{"formula": "non-crystalline SiO2 with 4.1 surface OH groups per square nanometer", "case": "reaction [C2H3O2]* + Mo(MeCp)(CO)2(NO) → [C2H3O2]Mo(MeCp)(CO)(NO)* + CO (Mo(MeCp)(CO)2(NO) = dicarbonyl(methylcyclopentadienyl)(nitrosyl)molybdenum) at a full inhibitor layer of acetic acid (bound by AcOH + OH* → C2H3O2* + H2O; 3.4 per nm²), 1.45 nm² surface unit cell, gas-phase pressure of 10 Pa", "xc": "transition-state theory on r2SCAN+rVV10", "remark": "not checked against measurements; from a constrained structure, not a true saddle; one patch of a glass that a learned potential made; the slab has a lower form; with estimated vibrations", "Arrhenius parameter Ea for the rate constant from the adsorbed state at 250 °C [eV]": 1.53, "log10 of the frequency factor for reaction of the adsorbed molecule in s⁻¹ at 250 °C": 12.8, "common logarithm of the forward reaction rate coefficient (per second, from the adsorbed state) at 250 °C": -1.9, "lg(k_rev/s⁻¹), T = 250 °C": 12.1, "log10 γ (γ = reaction probability per collision) at 250 °C": -13.8}
{"formula": "bare Ru(0001)", "case": "reaction Ru(tmm)(CO)3 → C7H5O3Ru* + H* (by C-H scission; Ru(tmm)(CO)3 = tricarbonyl(trimethylenemethane)ruthenium) at a full inhibitor layer of 1,3-dimethylimidazol-2-ylidene (bound by IMe → C5H7N2* + ½ H2; 3.8 per nm²), less one molecule per cell,, 1.57 nm² cell, gas at 10 Pa", "xc": "transition-state theory on optB88-vdW//r2SCAN+rVV10", "remark": "not checked against measurements; the top may be a constrained point on the way into the layer; with estimated vibrations", "Arrhenius parameter Ea for the rate constant from the adsorbed state at 250 °C [eV]": 0.87, "common logarithm of the forward reaction rate coefficient (per second, from the adsorbed state) at 250 °C": 4.1, "lg(k_rev/s⁻¹), T = 250 °C": 5.6, "log10 γ (γ = reaction probability per collision) at 250 °C": -5.2}